Calculated properties

According to r2SCAN meta-GGA, Ca2Au3P (Pmm2) has a real part of the relative permittivity at 633 nm of 0.06 and an imaginary permittivity ε″ at 633 nm of 6.5.

According to r2SCAN meta-GGA, LaSc$_2$Ga$_6$ (No. 191) has a real part of the relative permittivity at 633 nm of 2.7 and an imaginary permittivity ε″ at 633 nm of 20.

According to r2SCAN meta-GGA, Pd6ScO8 (Fm-3m) has a real part of the relative permittivity at 633 nm of 13 and an imaginary permittivity ε″ at 633 nm of 4.1.

At the r2SCAN meta-GGA level, YMgPdIn (No. 216) shows a real part of the relative permittivity at 633 nm of -3.8 and an imaginary permittivity ε″ at 633 nm of 6.2.

According to r2SCAN meta-GGA, PrRu4Sb12 (No. 204) has a real part of the relative permittivity at 633 nm of 17 and an imaginary permittivity ε″ at 633 nm of 19.

At the r2SCAN meta-GGA level, YMg$_2$Sn$_3$ (No. 65) shows a real part of the relative permittivity at 633 nm of -11 and an imaginary permittivity ε″ at 633 nm of 18.

At the r2SCAN meta-GGA level, LaRuZn$_4$ (No. 51) shows a real part of the relative permittivity at 633 nm of -3.0 and an imaginary permittivity ε″ at 633 nm of 14.

According to r2SCAN meta-GGA, Ir2Cu2Zn3 (P-1) has a real part of the relative permittivity at 633 nm of -3.6 and an imaginary permittivity ε″ at 633 nm of 20.

According to r2SCAN meta-GGA, URh2Si2 (No. 139) has a real part of the relative permittivity at 633 nm of -1.7 and an imaginary permittivity ε″ at 633 nm of 22.

According to r2SCAN meta-GGA, Au$_6$SiBi$_2$ (No. 225) has a real part of the relative permittivity at 633 nm of -13 and an imaginary permittivity ε″ at 633 nm of 27.

According to r2SCAN meta-GGA, Ni$_5$Zn$_2$Ge (No. 139) has a real part of the relative permittivity at 633 nm of -9.2 and an imaginary permittivity ε″ at 633 nm of 16.

According to r2SCAN meta-GGA, Ti$_{10}$PtSb$_5$ (No. 97) has a real part of the relative permittivity at 633 nm of -0.84 and an imaginary permittivity ε″ at 633 nm of 14.

At the r2SCAN meta-GGA level, Sc$_5$SbAs$_4$ (No. 87) shows a real part of the relative permittivity at 633 nm of 8.8 and an imaginary permittivity ε″ at 633 nm of 15.

According to r2SCAN meta-GGA, Mg$_5$In$_2$Ga (No. 139) has a real part of the relative permittivity at 633 nm of -34 and an imaginary permittivity ε″ at 633 nm of 23.

At the r2SCAN meta-GGA level, TaV3Mo8 (Cmmm) shows a real part of the relative permittivity at 633 nm of -3.1 and an imaginary permittivity ε″ at 633 nm of 28.

According to r2SCAN meta-GGA, YNi$_2$Ir$_3$ (No. 191) has a real part of the relative permittivity at 633 nm of -12 and an imaginary permittivity ε″ at 633 nm of 30.